Q: What does LDA on r2SCAN+rVV10 geometries give for a slab model of the tetragonal HfO2 (112) surface (P42/nmc, free-standing, 3 cation layers) (clean slab with symmetry constraints, indexed to a 3.6 × 3.6 × 5.2 Å bulk cell) (remark: not checked against measurements; keeps its phase only while its symmetry is held)?
A: The surface energy per unit area (mean of both faces) is 2.11 J/m2, the energy with respect to the bulk monoclinic (P21/c) phase is 1712.3 meV per cation and the magnitude of the vacuum potential step across the slab is 0.00 eV.

Q: What does r2SCAN on r2SCAN+rVV10 geometries give for a slab model of the tetragonal Hf0.5Zr0.5O2 (101) surface (P42/nmc, free-standing, 5 cation layers) (2 H2O adsorbed on each side of the slab per 45 Å² cell, Hf and Zr on alternating planes, indexed to a 3.6 × 3.6 × 5.2 Å bulk cell) (remark: the same calculation in r2SCAN+rVV10 missed its lab check; it may have no barrier to the lower form; only metastable)?
A: The surface energy per unit area (mean of both faces, relative to the crystal and free H2O at 0 K) is 0.29 J/m2 and the E_ads per H2O on the clean slab (negative if exothermic) is -1.382 eV.

Task: estimate the r2SCAN on r2SCAN+rVV10 geometries result for a slab model of the orthorhombic Pca21 ZrO2 (101) surface (free-standing, 8 cation layers) (c-axis polarization, per 37 Å² cell: 1 extra Cl⁻ on the positive side, 1 extra H⁺ on the negative side) (remark: not checked against measurements).
Answer: surface energy per unit area (mean of both faces, relative to the crystal and free HCl at 0 K) 1.11 J/m2, ΔE vs. bulk m-phase (P21/c) and free HCl at 0 K 372.4 meV per cation, energy of the parent bulk crystal relative to the bulk monoclinic (P21/c) phase 50.0 meV per cation and adsorption energy ΔE_ads of HCl on the bare slab, normalized per pair of surface charges added (negative if stabilizing) -3.641 eV